Calculated properties

Task: estimate the HSE06 result for tetragonal La2Bi2Ti3O12 [I4/mmm].
Answer: highest zone-centre vibrational wavenumber from HSE06, excluding the LO shift 871 cm-1

Task: estimate the r²SCAN result for orthorhombic Ti3CSe [Cmcm].
Answer: density ρ 5.64 g/cm³, E_hull (compound itself excluded from the hull) -20 meV per atom, atomisation energy per atom 5.86 eV atom⁻¹ and electronic DOS g(E_F) 0.43 per eV per atom